antipolar Pbca HfO2 (210) slab in vacuum (7 cation layers), clean slab, indexed to a 10.0 × 5.2 × 5.0 Å bulk cell | r2SCAN+rVV10 (remark: not checked against measurements; the k-mesh can miss a band edge) | ionisation energy on the higher-vacuum-level side: 5.55 eV | ionization energy of the surface with the lower vacuum level: 5.44 eV | EA (higher-vacuum-level surface): 1.75 eV | electron affinity of the surface with the lower vacuum level: 1.64 eV | calculated E_gap (counting any surface states): 3.8 eV
antipolar Pbca Hf0.5Zr0.5O2 (100) slab in vacuum (6 cation layers), Miller indices referred to a 10.0 × 5.2 × 5.1 Å cell, alternating Hf and Zr planes, 4 H2O adsorbed per 27 Å² cell on each surface | one-shot HSE06 on r2SCAN+rVV10 orbitals and geometries (remark: this method missed its lab check; some molecules are loosely bound and turn easily; sensitive to the arrangement of H; the k-mesh can miss a band edge) | bulk-referenced ionization potential (average of the two surfaces): 8.70 eV
free-standing (010) slab of polar orthorhombic (Pca21) ZrO2 with 6 cation layers, polar axis: c, surface substitution: one O by 2 F, substitutions per face: 2, cell area: 27 Å² | one-shot HSE06 on r2SCAN+rVV10 orbitals and geometries (remark: not checked against measurements; it may have no barrier to the lower form; only metastable; the k-mesh can miss a band edge) | ionisation energy on the higher-vacuum-level side: 10.40 eV | ionization energy of the surface with the lower vacuum level: 8.59 eV | EA (higher-vacuum-level surface): 4.86 eV | electron affinity of the surface with the lower vacuum level: 3.05 eV | calculated E_gap (counting any surface states): 5.5 eV